Calculated properties

Q: What does GGA-PBEsol give for Ca₂Cd₆SiGe in P4mm, No. 99 (ε_[001] = -1.6%, uniaxial)?
A: The mean transverse strain is 0.581 %.

Q: What does DFT-LDA give for Sr2TiNbO6 in P4/mmm?
A: The density of states at the Fermi level is 0.205 states/eV per atom.